DFT results

Task: estimate the PBEsol ΔSCF on r2SCAN+rVV10 geometries result for a surface Ni atom (bonded to 4 Si, and to Cl of the adsorbate; 0.2 Å above the adsorbate-free surface's top heavy atom) beside intact adsorbed SiMe3Cl on pristine NiSi(010) in the Pnma setting with b as the smallest lattice parameter (coverage 0.89 per nm²) (remark: its lab check passed, but had no case like this; the thin slab distorts; the surface is metastable, as it has a lower form; its calibration, in a metal, may not carry over; at best metastable, as a reacted form is lower).
Answer: core-level Ni 2p3/2 binding energy (from the Fermi level, calibrated to one measured line) 852.82 eV

Q: What does PBEsol ΔSCF on r2SCAN+rVV10 geometries give for a surface Ni atom (bonded to H, 6 Al and 4 Ni; 0.2 Å below the adsorbate-free surface's top heavy atom) beside reacted B2H6 (split into B2H5 (on Al and Ni) and H (on Ni)) on bare NiAl(110) (coverage 1.08 per nm²) (remark: its lab check passed, but had no case like this; other products may be lower)?
A: The core-level Ni 2p3/2 binding energy (from the Fermi level, calibrated to one measured line) is 852.71 eV and the core-level Ni 2p3/2 binding-energy shift (relative to the substrate's own line) is -0.16 eV.